- isolated slab with 6 metal-atom layers built from bulk P21/c HfO₂ in the (1̄11) orientation, 2×1 cell, bare, doped with 2 Al for Hf and 1 O vacancy per 87 Å² cell, dopants in the outermost cation layer: r2SCAN+rVV10 (remark: this method missed its lab check) E_seg (referenced to the film center, negative if favorable) -1.045 eV per Al